Simulation summary

formula, space group, method, calculated density [g/cc], energy relative to the most stable decomposition products [meV/atom], cohesive energy [eV atom⁻¹], density of states at the Fermi energy [per eV per atom]
Sc3SiN2, P63/mmc, r2SCAN meta-GGA, 3.83, 98, 6.03, 0.18